First-principles data

| compound | symmetry | system | functional | remark | calculated bandgap energy [eV] | lab value |
|---|---|---|---|---|---|---|
| W2S3Se | - | sheet, +1.5% uniaxial strain along a shortest lattice vector | DFT (LDA) | - | 1.8 | - |
| CdGeI4 | Pm | -2.25% uniaxial strain along [010] | HSE06@PBE | - | 2.4 | - |
| Ni1 Pd1 V1 | Imm2, orthorhombic | - | DFT-PBE | - | 0.0 | - |
| copper difluoride (CuF₂) | Pbca, orthorhombic | uniaxially strained by -1% along [100] | HSEsol | - | 4.8 | - |
| As1 Ga3 In3 P5 | P3m1, trigonal | [1-100], [0001] shear strain component = +1.5% | DFT-PBE | doubtful: the gap is so narrow that the bands may be crossed or inverted | 0.1 | - |
| tellurium(IV) fluoride (TeF₄) | P2₁2₁2₁, orthorhombic | - | HSE06@PBE | - | 5.2 | - |
| In2GaAl3N6 | Cm | - | TPSS | - | 1.4 | - |
| Na2 Nb1 O6 Ta1 | Pm, monoclinic | - | DFT-PBEsol | - | 2.1 | - |
| CdSnO3 | R32 | +1.5% biaxial strain in the (11-20) plane | PBE0@PBE | - | 2.5 | unstrained CdSnO3 (perovskite): band gap = 3.0 eV |
| Hf2 Se5 Te3 Zr2 | Pm, monoclinic | - | PBE+D3(BJ) | - | 0.0 | - |
| CoPtAl2 | P4/mmm | -1% biaxial strain in the (001) plane | optB86b-vdW | - | 0.0 | - |
| Ge1 Sb2 Se4 | - | nanosheet, uniaxial strain εyy = -1%, y in-plane and ⊥ shortest lattice vector | HSEsol | - | 0.3 | - |